Computed values

r²SCAN run on monoclinic CeY3Rh4P4 (space group C2, No. 5), +2% biaxial strain in the (001) plane finished: strain energy per atom = 9.350 meV atom⁻¹, average in-plane stress (tensile positive) = 3.978 GPa
PET-MAD-S 1.6 (machine-learned potential) run on HfTi3Si4 (space group Pmmm), -2% uniaxial strain along [100] finished: strain energy per atom = 3.327 meV atom⁻¹, stress along the uniaxial loading direction (positive for tension) = -3.627 GPa